First-principles data

- hexagonal Ca₃As₂P (P6̄2m): rVV10 calculated bandgap 0.0 eV